rMS-RPBEl predicts that the (110) surface of FeSi (space group Pm-3m) (5.8 Å film) has a density of states within about 0.2 eV of the Fermi energy of 0.601 states/eV per atom. DFT-HSE06 predicts that the (010) surface of La2CoAg (space group P21/m) (11.1 Å film) has a density of states within about 0.2 eV of the Fermi energy of 0.673 states/eV per atom.